DFT results

1. As2Ni2Sr in P4/nmm, on the lattice of SrPt2As2: PBE density of states within about 0.2 eV of the Fermi level 0.741 states/eV per atom
2. BrClGe4P2, atomically thin sheet, +6% uniaxial strain in its plane, at right angles to a shortest lattice vector: PBEsol electron effective mass 0.45 electron masses